compound  symmetry  case  functional  remark  result
ordered FeGe0.5Si0.5  P-6m2  -  GGA-PBEsol  -  density of states within about 0.4 eV of the Fermi level 0.788 states/eV per atom; spin polarisation near the Fermi level -57.99 %; largest spin moment on one atom 1.213 μB
ThTiB4  Cmmm  neutral Ti vacancy (VTi), periodic cell with 24 atoms  r²SCAN  -  density of states within about 0.4 eV of the Fermi level 0.315 states/eV per atom
WMo2VS8  Pmm2  As substituting for S (next to 1 Mo and 2 W), 6.25% As  PBE+D3(BJ)  doubtful  density of states within about 0.4 eV of the Fermi level 0.366 states/eV per atom
Zr3NbC4  R-3m  Na on the Zr site (NaZr) (site 2 of 2), substituted fraction x = 1/12  GGA-PBEsol  -  density of states within about 0.4 eV of the Fermi level 0.275 states/eV per atom
Ir2PtPdSi4  Pm  In on the Si site (InSi) (site 4 of 4), 25% In-doped  GGA-PBE  -  density of states within about 0.4 eV of the Fermi level 0.276 states/eV per atom
HfTi2TaSi8  Pm  -  GGA-PBE  -  density of states within about 0.4 eV of the Fermi level 0.356 states/eV per atom
ordered Ta0.5Nb0.5WS4  -  2D form  rev-vdW-DF2  -  density of states within about 0.4 eV of the Fermi level 0.401 states/eV per atom
HfTa2Si6  C222  neutral interstitial N (N_i), periodic cell with 36 atoms  r2SCAN+D3(BJ)-ATM+SOC  -  density of states within about 0.4 eV of the Fermi level 0.255 states/eV per atom